Formula	Space group	System	Functional	Remark	Enthalpy of formation [eV per atom]
orthorhombic CrPt2 intermetallic	#63	-	SevenNet-0 (machine-learned potential)	-	-0.24
tetragonal Ni9InSn2 intermetallic	#123	-	DFT (PBEsol)	-	-0.18
tetragonal Sr2Au4AgSn3 intermetallic	#115	-	DFT (PBEsol)	-	-0.54
tetragonal CaLaRu4Ge4 (calcium lanthanum ruthenium germanide)	#123	-	DFT (PBEsol)	-	-0.59
tetragonal CaIr2Sn7 intermetallic	#139	-	r2SCAN+rVV10+SOC	-	-0.30
tetragonal Fe2PtAl3 intermetallic	#123	-	r2SCAN+rVV10	doubtful: it includes the strain energy of another functional's geometry	-0.45
tetragonal TaNbFe4Pt2 intermetallic	#123	ferromagnetic order	DFT (r2SCAN)	-	-0.22
trigonal Li3LaAs2 (lithium lanthanum arsenide)	#164	-	PET-MAD-S 1.6 (machine-learned potential)	-	-1.17